DFT results

r2SCAN meta-GGA gives Ga3 V1 Zn3 (No. 166) (remark: metallic, and in good metals electrons carry most of the heat) an electronic thermal conductivity from the Wiedemann–Franz law at room temperature of 48 W/m-K, a Pugh's ratio B/G of 1.65, a longitudinal sound velocity of 5.23 km s⁻¹, a S-wave velocity V_S of 3.03 km s⁻¹, a mean sound velocity v_m of 3.37 km s⁻¹, a θ_Debye of 402 K and a minimum phonon thermal conductivity of 1.0 W/m-K.
r2SCAN meta-GGA predicts that Ca1 Mg3 (No. 225) (remark: metallic, and in good metals electrons carry most of the heat) has an electronic thermal conductivity from the Wiedemann–Franz law at room temperature of 60 W/m-K, a Pugh's ratio B/G of 1.68, a longitudinal sound velocity of 5.66 km s⁻¹, a S-wave velocity V_S of 3.26 km s⁻¹, a mean sound velocity v_m of 3.62 km s⁻¹, a θ_Debye of 364 K and a minimum phonon thermal conductivity of 0.77 W/m-K.
r2SCAN meta-GGA predicts that Ga3 Ge2 Ni1 Sc3 (No. 189) (remark: metallic, and in good metals electrons carry most of the heat) has an electronic thermal conductivity from the Wiedemann–Franz law at room temperature of 17 W/m-K, a Pugh's ratio B/G of 1.80, a longitudinal sound velocity of 5.39 km s⁻¹, a S-wave velocity V_S of 3.04 km s⁻¹, a mean sound velocity v_m of 3.38 km s⁻¹, a θ_Debye of 394 K and a minimum phonon thermal conductivity of 0.97 W/m-K.
r2SCAN meta-GGA predicts that Zr2Ir3In2 (R-3m) (remark: metallic, and in good metals electrons carry most of the heat) has an electronic contribution to the thermal conductivity (WF law, PBEsol, 300 K) of 44 W/m-K, a Pugh's ratio B/G of 2.94, a longitudinal sound velocity of 4.38 km s⁻¹, a S-wave velocity V_S of 2.12 km s⁻¹, a mean sound velocity v_m of 2.38 km s⁻¹, a θ_Debye of 265 K and a minimum phonon thermal conductivity of 0.67 W/m-K.
r2SCAN meta-GGA predicts that Ni2Ge (P-62m) (remark: metallic, and in good metals electrons carry most of the heat) has an electronic thermal conductivity from the Wiedemann–Franz law at room temperature of 43 W/m-K, a Pugh's ratio B/G of 3.16, a longitudinal sound velocity of 5.35 km s⁻¹, a S-wave velocity V_S of 2.53 km s⁻¹, a mean sound velocity v_m of 2.84 km s⁻¹, a θ_Debye of 373 K and a minimum phonon thermal conductivity of 1.1 W/m-K.
r2SCAN meta-GGA gives Rh4 Sc5 Si10 (No. 127) (remark: metallic, and in good metals electrons carry most of the heat) an electronic contribution to the thermal conductivity (WF law, PBEsol, 300 K) of 7.7 W/m-K, a Pugh's ratio B/G of 2.19, a longitudinal sound velocity of 6.73 km s⁻¹, a S-wave velocity V_S of 3.58 km s⁻¹, a mean sound velocity v_m of 4.00 km s⁻¹, a θ_Debye of 471 K and a minimum phonon thermal conductivity of 1.2 W/m-K.
r2SCAN meta-GGA gives Ag1 Lu1 Si1 (No. 189) (remark: metallic, and in good metals electrons carry most of the heat) an electronic thermal conductivity from the Wiedemann–Franz law at room temperature of 11 W/m-K, a Pugh's ratio B/G of 1.56, a longitudinal sound velocity of 4.56 km s⁻¹, a S-wave velocity V_S of 2.68 km s⁻¹, a mean sound velocity v_m of 2.97 km s⁻¹, a θ_Debye of 332 K and a minimum phonon thermal conductivity of 0.78 W/m-K.
r2SCAN meta-GGA gives Al3 Cu1 Ge2 La3 (No. 189) (remark: metallic, and in good metals electrons carry most of the heat) an electronic thermal conductivity from the Wiedemann–Franz law at room temperature of 6.2 W/m-K, a Pugh's ratio B/G of 2.61, a longitudinal sound velocity of 4.33 km s⁻¹, a S-wave velocity V_S of 2.18 km s⁻¹, a mean sound velocity v_m of 2.45 km s⁻¹, a θ_Debye of 258 K and a minimum phonon thermal conductivity of 0.60 W/m-K.